Simulation summary

Compound, Space group, System, Functional, Remark, Result
self-trapped holes (a peroxide at charge +2) in amorphous Ga-Zn oxide (Ga:Zn = 1:5), -, "within a few Å of an O atom contributing to the VBM, initially fourfold coordinated by Ga (1.89 Å) and Zn (2.02, 2.08, 2.16 Å)", HSE, "a learned potential made the glass; not checked against measurements, and a related check on crystals missed; a single hole may be bound too weakly; one site in one model; includes a lasting rearrangement of the glass; a lower form of another sort isn't counted", defect correlation energy U_eff -1.84 eV
"HF/fluorinated anatase TiO₂(001) at 6.2 HF per nm², with 4.7 terminal F per nm²", -, "removal of one surface atom as TiF4(g), A = 1.28 nm² per surface cell", rev-vdW-DF2//r²SCAN+rVV10, "not checked against measurements; a rebuilt layer, which a real surface needn't reach; an upper bound", "minimum removal energy over the sites sampled, any ligands coming from the surface 2.11 eV"
"CaTiO₃ (perovskite, 8 f.u.) with Na-for-Ca substitution (×2) and O vacancy (×1)", -, "lowest-energy configuration found, zero stress, space group P1, pseudocubic axes a ≤ b ≤ c, single-domain response at 0 K and constant strain", GGA-PBEsol, "the same calculation in r2SCAN+rVV10 missed its lab check; the perovskite cell's tilts and polarity may come from its cation order; the cell is polar, so this may be a frozen ferroelectric's response; r2SCAN+rVV10 overestimates undoped CaTiO3's permittivity", lowest principal static k-value 55.4; second-largest principal static dielectric constant 97.6; largest eigenvalue of the static dielectric tensor 131
cubic GaAl₃P₄, "P-43m, No. 215", "Asᵢ, atomically ordered alloy", r²SCAN with HSE06 band edges, a lower state may be missing; such peaks were too low in GaN, emission peak energy for radiative hole capture in charge state -1 1.28 eV